Computed values

scalar-relativistic r2SCAN gives an isolated pair of neutral Kr and Te atoms (lowest electronic state found) a highest occupied molecular orbital (HOMO) energy at r = 2.2 Å of -5.01 eV, a highest occupied molecular orbital (HOMO) energy at r = 2.4 Å of -5.14 eV, a highest occupied molecular orbital (HOMO) energy at r = 2.6 Å of -5.26 eV, a highest occupied molecular orbital (HOMO) energy at r = 2.8 Å of -5.21 eV, a highest occupied molecular orbital (HOMO) energy at r = 3 Å of -5.28 eV and a highest occupied molecular orbital (HOMO) energy at r = 3.25 Å of -5.36 eV. scalar-relativistic r2SCAN gives an isolated pair of neutral Mn and Nb atoms (lowest electronic state found) a highest occupied molecular orbital (HOMO) energy at r = 0.6 Å of -2.94 eV, a highest occupied molecular orbital (HOMO) energy at r = 0.7 Å of -3.73 eV, a highest occupied molecular orbital (HOMO) energy at r = 0.8 Å of -3.89 eV, a highest occupied molecular orbital (HOMO) energy at r = 0.9 Å of -3.84 eV, a highest occupied molecular orbital (HOMO) energy at r = 1 Å of -3.77 eV and a highest occupied molecular orbital (HOMO) energy at r = 1.1 Å of -3.76 eV. scalar-relativistic r2SCAN gives a free pair of neutral barium and rhenium atoms (most stable electronic state found) a highest occupied molecular orbital (HOMO) energy at r = 0.4 Å of -3.70 eV, a highest occupied molecular orbital (HOMO) energy at r = 0.45 Å of -2.75 eV, a highest occupied molecular orbital (HOMO) energy at r = 0.5 Å of -2.53 eV, a highest occupied molecular orbital (HOMO) energy at r = 0.6 Å of -2.56 eV, a highest occupied molecular orbital (HOMO) energy at r = 0.7 Å of -3.69 eV and a highest occupied molecular orbital (HOMO) energy at r = 0.8 Å of -2.19 eV. scalar-relativistic r2SCAN predicts that an isolated pair of neutral C and Cr atoms (lowest electronic state found) has a highest occupied molecular orbital (HOMO) energy at r = 0.35 Å of -2.73 eV, a highest occupied molecular orbital (HOMO) energy at r = 0.4 Å of -1.67 eV, a highest occupied molecular orbital (HOMO) energy at r = 0.45 Å of -1.03 eV, a highest occupied molecular orbital (HOMO) energy at r = 0.5 Å of -2.82 eV, a highest occupied molecular orbital (HOMO) energy at r = 0.6 Å of -2.91 eV and a highest occupied molecular orbital (HOMO) energy at r = 0.7 Å of -3.18 eV. scalar-relativistic r2SCAN gives an isolated neutral Ir atom (minimum-energy state among those found, spin-unrestricted) a highest occupied orbital energy of -5.71 eV. scalar-relativistic r2SCAN gives a free pair of neutral arsenic and lutetium atoms (most stable electronic state found) a highest occupied molecular orbital (HOMO) energy at r = 0.35 Å of -5.05 eV, a highest occupied molecular orbital (HOMO) energy at r = 0.4 Å of -6.57 eV, a highest occupied molecular orbital (HOMO) energy at r = 0.45 Å of -6.92 eV, a highest occupied molecular orbital (HOMO) energy at r = 0.5 Å of -6.12 eV, a highest occupied molecular orbital (HOMO) energy at r = 0.6 Å of -5.03 eV and a highest occupied molecular orbital (HOMO) energy at r = 0.7 Å of -5.10 eV. scalar-relativistic r2SCAN gives a free pair of neutral iron and tin atoms (most stable electronic state found) a highest occupied molecular orbital (HOMO) energy at r = 0.7 Å of -4.19 eV, a highest occupied molecular orbital (HOMO) energy at r = 0.8 Å of -5.08 eV, a highest occupied molecular orbital (HOMO) energy at r = 0.9 Å of -5.58 eV, a highest occupied molecular orbital (HOMO) energy at r = 1 Å of -5.11 eV, a highest occupied molecular orbital (HOMO) energy at r = 1.1 Å of -4.88 eV and a highest occupied molecular orbital (HOMO) energy at r = 1.2 Å of -4.29 eV. scalar-relativistic r2SCAN gives a free pair of neutral aluminum and cadmium atoms (most stable electronic state found) a highest occupied molecular orbital (HOMO) energy at r = 1.8 Å of -4.30 eV, a highest occupied molecular orbital (HOMO) energy at r = 2 Å of -4.10 eV, a highest occupied molecular orbital (HOMO) energy at r = 2.2 Å of -3.91 eV, a highest occupied molecular orbital (HOMO) energy at r = 2.4 Å of -3.74 eV and a highest occupied molecular orbital (HOMO) energy at r = 2.6 Å of -3.61 eV. scalar-relativistic r2SCAN gives a free pair of neutral tin and xenon atoms (most stable electronic state found) a highest occupied molecular orbital (HOMO) energy at r = 2.4 Å of -3.86 eV, a highest occupied molecular orbital (HOMO) energy at r = 2.6 Å of -3.93 eV, a highest occupied molecular orbital (HOMO) energy at r = 2.8 Å of -4.01 eV, a highest occupied molecular orbital (HOMO) energy at r = 3 Å of -4.08 eV and a highest occupied molecular orbital (HOMO) energy at r = 3.25 Å of -4.16 eV. scalar-relativistic r2SCAN gives a free pair of neutral molybdenum and ruthenium atoms (most stable electronic state found) a highest occupied molecular orbital (HOMO) energy at r = 0.3 Å of -4.88 eV, a highest occupied molecular orbital (HOMO) energy at r = 0.35 Å of -3.56 eV, a highest occupied molecular orbital (HOMO) energy at r = 0.4 Å of -2.57 eV, a highest occupied molecular orbital (HOMO) energy at r = 0.45 Å of -3.75 eV, a highest occupied molecular orbital (HOMO) energy at r = 0.5 Å of -4.60 eV and a highest occupied molecular orbital (HOMO) energy at r = 0.6 Å of -3.83 eV. scalar-relativistic r2SCAN gives a free pair of neutral chlorine and zirconium atoms (most stable electronic state found) a highest occupied molecular orbital (HOMO) energy at r = 0.25 Å of -3.96 eV, a highest occupied molecular orbital (HOMO) energy at r = 0.3 Å of -4.04 eV, a highest occupied molecular orbital (HOMO) energy at r = 0.35 Å of -3.63 eV, a highest occupied molecular orbital (HOMO) energy at r = 0.4 Å of -3.13 eV, a highest occupied molecular orbital (HOMO) energy at r = 0.45 Å of -2.90 eV and a highest occupied molecular orbital (HOMO) energy at r = 0.5 Å of -2.98 eV. scalar-relativistic r2SCAN predicts that a free pair of neutral zinc and cesium atoms (most stable electronic state found) has a highest occupied molecular orbital (HOMO) energy at r = 3.5 Å of -2.25 eV and a highest occupied molecular orbital (HOMO) energy at r = 3.75 Å of -2.29 eV. scalar-relativistic r2SCAN gives a free pair of neutral rhenium and platinum atoms (most stable electronic state found) a highest occupied molecular orbital (HOMO) energy at r = 0.45 Å of -3.44 eV, a highest occupied molecular orbital (HOMO) energy at r = 0.5 Å of -4.02 eV, a highest occupied molecular orbital (HOMO) energy at r = 0.6 Å of -4.31 eV, a highest occupied molecular orbital (HOMO) energy at r = 0.7 Å of -4.61 eV, a highest occupied molecular orbital (HOMO) energy at r = 0.8 Å of -5.20 eV and a highest occupied molecular orbital (HOMO) energy at r = 0.9 Å of -5.19 eV. scalar-relativistic r2SCAN gives a free pair of neutral technetium and antimony atoms (most stable electronic state found) a highest occupied molecular orbital (HOMO) energy at r = 0.8 Å of -4.56 eV, a highest occupied molecular orbital (HOMO) energy at r = 0.9 Å of -4.60 eV, a highest occupied molecular orbital (HOMO) energy at r = 1 Å of -4.28 eV, a highest occupied molecular orbital (HOMO) energy at r = 1.1 Å of -4.24 eV, a highest occupied molecular orbital (HOMO) energy at r = 1.2 Å of -3.92 eV and a highest occupied molecular orbital (HOMO) energy at r = 1.3 Å of -3.96 eV. scalar-relativistic r2SCAN gives a free pair of neutral phosphorus and chlorine atoms (most stable electronic state found) a highest occupied molecular orbital (HOMO) energy at r = 1 Å of -3.29 eV, a highest occupied molecular orbital (HOMO) energy at r = 1.1 Å of -3.43 eV, a highest occupied molecular orbital (HOMO) energy at r = 1.2 Å of -3.66 eV, a highest occupied molecular orbital (HOMO) energy at r = 1.3 Å of -3.93 eV, a highest occupied molecular orbital (HOMO) energy at r = 1.4 Å of -4.23 eV and a highest occupied molecular orbital (HOMO) energy at r = 1.5 Å of -4.54 eV. scalar-relativistic r2SCAN gives a free pair of neutral nickel and osmium atoms (most stable electronic state found) a highest occupied molecular orbital (HOMO) energy at r = 1.4 Å of -4.04 eV, a highest occupied molecular orbital (HOMO) energy at r = 1.5 Å of -4.52 eV, a highest occupied molecular orbital (HOMO) energy at r = 1.6 Å of -4.33 eV, a highest occupied molecular orbital (HOMO) energy at r = 1.8 Å of -3.80 eV and a highest occupied molecular orbital (HOMO) energy at r = 2 Å of -3.62 eV.